First-principles data

an O vacancy in amorphous Ga2O3, Fermi level at the conduction band minimum, against ½O2; r2SCAN (remark: a learned potential made the glass; not checked against measurements); standard deviation over samples of the formation energy at the most stable site (charge +2): 0.31 eV; standard deviation over samples of the formation energy at the most stable site (charge 0): 0.12 eV
H_i in a-In-Ga-Zn-O (In:Ga:Zn = 1:3:6), Fermi energy at E$_C$, chemical potential set by ½H$_2$; HSE06 (remark: a learned potential made the glass; not checked against measurements); standard deviation over samples of the formation energy at the most stable site (charge +1): 0.12 eV; standard deviation over samples of the formation energy at the most stable site (charge -1, counting only the hydride at -1): 0.34 eV
H interstitial in amorphous InGaZnO$_4$, Fermi energy at E$_C$, chemical potential set by ½H$_2$; DD-PBE0 (remark: a learned potential made the glass; not checked against measurements); standard deviation over samples of the formation energy at the most stable site (charge +1): 0.15 eV; standard deviation over samples of the formation energy at the most stable site (charge -1, counting only the hydride at -1): 0.15 eV